DFT results

RPBE//rev-vdW-DF2 predicts that SiI3OH adsorbed on Mo/Si-terminated tetragonal MoSi2(110) (remark: the same calculation in rev-vdW-DF2 missed its lab check) has an adsorption energy (negative if bound) of -1.32 eV and a formation energy (against H2O(g), SiH4(g), HI(g) and H2(g)) of -3.74 eV.
rev-vdW-DF2 predicts that adsorbed CH3CH2I on Mo(110) with preadsorbed (CH3)3CN at 2.9 per nm² (periodic surface cell of 1.75 square nanometres) (remark: this method missed its lab check on clean surfaces) has an adsorption energy (negative if bound) of -0.98 eV.
rev-vdW-DF2 predicts that surface-bound C2H2 on aluminum-terminated Al3Ti(110) (remark: this method missed its lab check) has an adsorption energy (negative if bound) of -2.27 eV and a formation energy (against CH4(g) and H2(g)) of 2.23 eV.
ωB97M-V//r2SCAN+rVV10 predicts that HfCp(NMe2)3 adsorbed on bare rutile TiO2(110) (coverage 0.87 per nm², intact) (remark: not checked against measurements; depends on the slab's thickness; at best metastable, as a reacted form is lower in r2SCAN+rVV10) has an adsorption energy (negative if bound) of -1.50 eV.
r2SCAN+rVV10//rev-vdW-DF2 gives CH3CCH adsorbed on Al/Rh-terminated RhAl(110) (remark: the same calculation in rev-vdW-DF2 missed its lab check) an adsorption energy (negative if bound) of -2.59 eV and a formation energy (against CH4(g) and H2(g)) of 2.72 eV.
RPBE-D3//r2SCAN+rVV10 gives H2O adsorbed on chlorinated m-HfO2(-111) (2.3 nm⁻² terminal Cl, 6.9 nm⁻² bridging Cl) (molecular adsorption, coverage 0.76 nm⁻²) (remark: not checked against measurements) an adsorption energy (negative if bound) of -0.15 eV.
r2SCAN+rVV10 predicts that HCl* on diamond(100)-2×1 with singly H-terminated dimer atoms (molecular adsorption, coverage 0.99 nm⁻²) (remark: not checked against measurements) has an adsorption energy (negative if bound) of -0.17 eV.
RPBE//rev-vdW-DF2 predicts that surface-bound SiF3I on silicon-terminated Mo3Si(110) (remark: the same calculation in rev-vdW-DF2 missed its lab check) has an adsorption energy (negative if bound) of 0.18 eV and a formation energy (against HF(g), SiH4(g), HI(g) and H2(g)) of -3.80 eV.
ωB97M-V//r2SCAN+rVV10 gives H2O adsorbed on fluorinated α-Al2O3(1-102), with 8.2 terminal F and 8.2 bridging F per nm² (coverage 0.82 per nm², intact) (remark: not checked against measurements; the surface is metastable, as it has a lower form; a bond of the surface opens) an adsorption energy (negative if bound) of -1.90 eV.
r2SCAN+rVV10 gives thiophene adsorbed on α-cristobalite SiO2(101) with 2.4 OSiMe3 and 2.4 OH per nm² (coverage 0.61 per nm², intact) (remark: not checked against measurements; one of several forms of this termination) an adsorption energy (negative if bound) of -0.51 eV.
r2SCAN+rVV10//rev-vdW-DF2 predicts that N2 on Ni-terminated δ-Ni2Si(100), indexed with b < a < c (remark: the same calculation in rev-vdW-DF2 missed its lab check) has an adsorption energy (negative if bound) of -1.02 eV and a formation energy (against NH3(g) and H2(g)) of 0.97 eV.
optB88-vdW//rev-vdW-DF2 gives SiH3OC(CH3)(CHC(CH3)(O))* on Si-terminated PtSi(011) (b < a < c setting) (remark: the same calculation in rev-vdW-DF2 missed its lab check; a lower, chelated state may have been missed) an adsorption energy (negative if bound) of -2.64 eV and a formation energy (against CH4(g), H2O(g), SiH4(g) and H2(g)) of 2.36 eV.
HSE06-D3//r2SCAN+rVV10 gives S adatom on H-terminated Si(111) (one H per top-layer Si atom) (adsorbate loading of 0.87 per nm²) (remark: not checked against measurements; at best metastable, as a reacted form is lower in r2SCAN+rVV10; a bond of the surface opens) an adsorption energy (negative if bound) of -3.11 eV.
RPBE-D3//r2SCAN+rVV10 predicts that ZrCl4(ads) on β-Si3N4(0001), surface termination 6.0 OH/nm² + 6.0 NH/nm² (molecular adsorption, coverage 0.67 nm⁻²) (remark: not checked against measurements; the surface is metastable, as it has a lower form; a bond of the surface opens) has an adsorption energy (negative if bound) of -1.09 eV.
ωB97M-V//r2SCAN+rVV10 predicts that H2O at the mono-H-terminated Ge(110) surface, one H per topmost Ge (molecular adsorption, coverage 0.74 nm⁻²) (remark: not checked against measurements) has an adsorption energy (negative if bound) of -0.14 eV.
ωB97M-V//r2SCAN+rVV10 predicts that C2H6 adsorbed on bare β-Ga2O3(010) (coverage 0.73 per nm², intact) (remark: the surface is metastable, as it has a lower form) has an adsorption energy (negative if bound) of -0.61 eV.
HSE06-D3//r2SCAN+rVV10 gives Hf(MeCp)2Me(OMe) adsorbed on bare Cu2O(111) (molecular adsorption, coverage 0.81 nm⁻²) (remark: not checked against measurements; at best metastable, as a reacted form is lower in r2SCAN+rVV10) an adsorption energy (negative if bound) of -2.52 eV.
RPBE-D3//r2SCAN+rVV10 gives TiCl4 adsorbed on a clean amorphous InGaZnO4 surface (molecular adsorption, coverage 0.86 nm⁻²) (remark: not checked against measurements; one small patch, and a learned potential made the glass) an adsorption energy (negative if bound) of -2.28 eV.
r2SCAN+rVV10 gives W(CO)6 on AlN(0001), top Al atoms three-quarters NH2-terminated and one-quarter NH3-terminated (molecular adsorption, coverage 1.00 nm⁻²) (remark: not checked against measurements; the slab has an unscreened polarization field) an adsorption energy (negative if bound) of -0.49 eV.
vdW-DF2 gives Cl2 on O-terminated TiN(111), with a full O layer occupying the next N layer's sites (molecular adsorption, coverage 1.08 nm⁻²) (remark: not checked against measurements; an idealized termination; at best metastable, as a reacted form is lower in r2SCAN+rVV10) an adsorption energy (negative if bound) of -0.23 eV.
vdW-DF2 predicts that RuCp2 adsorbed on Co(0001), with a full layer of H in fcc hollows (coverage 1.19 per nm², intact) (remark: not checked against measurements) has an adsorption energy (negative if bound) of -0.51 eV.
rev-vdW-DF2//r2SCAN+rVV10 gives AlMe3 adsorbed on bare tetragonal SrTiO3(001), TiO2-ended (molecular adsorption, coverage 0.83 nm⁻²) (remark: not checked against measurements; the real surface's reconstruction is left out; counts from the monomer, though the vapour can be largely dimers; at best metastable, as a reacted form is lower in r2SCAN+rVV10) an adsorption energy (negative if bound) of -2.03 eV.
vdW-DF2 predicts that EtNH2 adsorbed on bare cubic TaN(100), distorted (molecular adsorption, coverage 0.65 nm⁻²) (remark: the same calculation in r2SCAN+rVV10 missed its lab check; the thin slab distorts; the surface is metastable, as it has a lower form) has an adsorption energy (negative if bound) of -1.35 eV.
RPBE//rev-vdW-DF2 gives surface-bound CH3CH(CH3)NCCH2 on silicon-terminated CoSi2(111) (remark: the same calculation in rev-vdW-DF2 missed its lab check) an adsorption energy (negative if bound) of -1.19 eV and a formation energy (against CH4(g), NH3(g) and H2(g)) of 5.59 eV.
RPBE//rev-vdW-DF2 predicts that N2H4 adsorbed on Ru(0001) precovered with 1.9 (Cp) per nm² (1.59 nm² cell) (remark: the same calculation in rev-vdW-DF2 missed its lab check on clean surfaces) has an adsorption energy (negative if bound) of -0.11 eV.
r2SCAN+rVV10 predicts that HfCp(NMe2)3 adsorbed on bare RuO2(110) (coverage 0.85 per nm², intact) (remark: this method missed its lab check; the slab's magnetism is unchecked; the slab's magnetism is probably much exaggerated; at best metastable, as a reacted form is lower in r2SCAN+rVV10) has an adsorption energy (negative if bound) of -2.62 eV.
ωB97M-V//r2SCAN+rVV10 predicts that HNEtMe adsorbed on bare monoclinic ZrO2(-111) (molecular adsorption, coverage 0.75 nm⁻²) has an adsorption energy (negative if bound) of -1.67 eV.
RPBE gives HBr/β-Mo2N(001) (clean surface) (molecular adsorption, coverage 0.69 nm⁻²) (remark: the same calculation in r2SCAN+rVV10 missed its lab check; the surface is metastable, as it has a lower form; at best metastable, as a reacted form is lower in r2SCAN+rVV10) an adsorption energy (negative if bound) of -0.05 eV.
optB88-vdW//rev-vdW-DF2 predicts that HCl on Cl-precovered Rh(111) (6.0 Cl/nm²) (periodic surface cell of 1.01 square nanometres) (remark: the same calculation in rev-vdW-DF2 missed its lab check on clean surfaces) has an adsorption energy (negative if bound) of -0.52 eV and a change in adsorption energy from the clean surface (positive if weaker) of -0.18 eV.
ωB97M-V//r2SCAN+rVV10 predicts that W(NtBu)2(NMe2)2 adsorbed on hydroxylated bixbyite Y2O3(111), with 3.1 bridging OH per nm² (molecular adsorption, coverage 0.52 nm⁻²) (remark: not checked against measurements; a bond of the surface opens) has an adsorption energy (negative if bound) of -2.28 eV.
rev-vdW-DF2 predicts that Al(C2H5)2Br on the γ-TiAl(110) surface terminated by Al (remark: this method missed its lab check; some starts fell apart, so it may be short-lived) has an adsorption energy (negative if bound) of -1.52 eV and a formation energy (against Al(s), HBr(g), CH4(g) and H2(g)) of 0.21 eV.
r2SCAN+rVV10 gives Sn(NMe2)4 adsorbed on W(110), with half a layer of O in threefold hollows (2×1) (molecular adsorption, coverage 0.88 nm⁻²) (remark: not checked against measurements; at best metastable, as a reacted form is lower in r2SCAN+rVV10) an adsorption energy (negative if bound) of -2.64 eV.